First-principles data

Q: What does r2SCAN+rVV10 give for triclinic Ca1 Mo3 S4 (P-1)?
A: The bulk elastic modulus is 84 GPa.

Task: estimate the r2SCAN+D4 result for monoclinic Ge1 Se1 U2 (C2/c).
Answer: bulk elastic modulus 72 GPa

Q: What does DFT (r2SCAN) give for HfZrI8 (P2/c)?
A: The bulk elastic modulus is 6 GPa.

Q: What does DFT (r2SCAN) give for trigonal Be3 Te4 Zn1 (P3m1)?
A: The bulk elastic modulus is 56 GPa.